First-principles data

When tetragonal LaSbTe (I4/mmm) is calculated with r2SCAN+rVV10, the ΔE_f is -1.48 eV/atom.